Computed values

M08-HX predicts that In substituting for Al in rhombohedral BiAlO3 (space group R3c) (1 in 8) has a computed widest gap near the Fermi level of 7.026 eV and a computed gap between filled and empty levels of 7.026 eV. GW (G0W0 from r²SCAN) gives BaNiO3 (barium nickelate) (space group P63mc) a computed widest gap near the Fermi level of 2.909 eV and a computed gap between filled and empty levels of 2.909 eV.